r2SCAN run on cadmium gallium aluminum sulfide CdGaAlS4 in #82 finished: energy of formation = -1.00 eV per atom
r2SCAN run on Mn-Ni-Pt compound Mn4Ni4Pt5 in #87 finished: energy of formation = -0.39 eV per atom
r2SCAN run on Sc-Ir compound Sc3Ir in #71 finished: energy of formation = -0.61 eV per atom
r2SCAN run on Pd-Cu-Ag compound Pd9Cu2Ag in #123 finished: energy of formation = -0.05 eV per atom
r²SCAN+rVV10 run on SeF in P1 finished: energy of formation = -1.11 eV per atom
r2SCAN run on Rb2Ti(IO3)6 in #148 finished: energy of formation = -0.90 eV per atom
r2SCAN run on indium tin fluoride InSnF6 in #225 finished: energy of formation = -2.58 eV per atom
r²SCAN+rVV10 run on C5H6AgClN2O4 in #2 finished: energy of formation = -0.10 eV per atom
r2SCAN run on Cu-Zn compound CuZn5 in #38 finished: energy of formation = -0.06 eV per atom
r²SCAN+rVV10 run on C7H12O6 in P21 finished: energy of formation = -0.57 eV per atom
r2SCAN run on Y3AgSiS7 in #173 finished: energy of formation = -1.71 eV per atom
r²SCAN+rVV10 run on barium cerium thorium phosphide Ba2CeThP4 in #10 finished: energy of formation = -1.52 eV per atom
r2SCAN run on ThTa2O7 in C2/m finished: energy of formation = -3.44 eV per atom
r2SCAN run on Ca2Ni6SiB in #166 finished: energy of formation = -0.34 eV per atom
r²SCAN+U+rVV10 run on GaVBr4 in C2/m finished: energy of formation = -0.93 eV per atom
r2SCAN run on Hf-Rh-Zn compound Hf3Rh2Zn3 in #189 finished: energy of formation = -0.54 eV per atom
r²SCAN+rVV10 run on barium samarium uranium sulfide Ba2SmUS6 in #14 finished: energy of formation = -2.22 eV per atom
r²SCAN+rVV10 run on rubidium thallium thorium selenide Rb3TlTh2Se6 in #12 finished: energy of formation = -1.66 eV per atom
r²SCAN+rVV10 run on C5H12GaN in #14 finished: energy of formation = -0.14 eV per atom
r2SCAN run on Lu3SnC in Pm-3m finished: energy of formation = -0.77 eV per atom
r2SCAN run on Sc-Co-Pd compound Sc8CoPd2 in #12 finished: energy of formation = -0.40 eV per atom
r²SCAN+rVV10 run on BaSr5As4 in C2/m finished: energy of formation = -1.28 eV per atom
r2SCAN run on Na3LiCuTeO6 in #5 finished: energy of formation = -1.58 eV per atom
r²SCAN+U run on BiFeIrO6 in P-31c finished: energy of formation = -1.11 eV per atom